Simulation summary

DFT-PBEsol predicts that the RhPdBe2(2 1 0) surface (Fm-3m) has a workfunction of 4.63 eV. In the lab, NbSi2 (P6222) shows a work function of 4.2 eV. DFT-PBEsol gives the hexagonal NbSi2(11-20) surface a workfunction of 4.29 eV. DFT-PBEsol predicts that the (110) surface of Os4AlSi3 (P4/mmm) has a workfunction of 5.12 eV. DFT-PBEsol gives the (0001) surface of MgNbB4 (P6/mmm) a workfunction of 3.58 eV. DFT-r2SCAN gives the Cs2Ag(1 0 -2) surface (P21/m) a workfunction of 1.90 eV. DFT-r2SCAN gives the Ir3InB(3 1 0) surface (Pm-3m) a workfunction of 5.01 eV. DFT-r2SCAN predicts that the (211) surface of TiTc2Si (Fm-3m) has a workfunction of 4.25 eV. DFT-PBEsol gives the V3PN(1 3 0) surface (Cmcm) a workfunction of 4.17 eV. DFT (LDA) gives the Sc2WOs3(0001) surface (P63/mmc) a workfunction of 3.19 eV. DFT-r2SCAN gives the Fe2VAl(1 1 0) surface (Fm-3m) (no spin) a workfunction of 4.78 eV. DFT-r2SCAN predicts that the TaS(0001) surface (P-6m2) has a workfunction of 5.16 eV. DFT-r2SCAN gives the (311) surface of Pd2AgAu2 (Cmmm) a workfunction of 4.96 eV.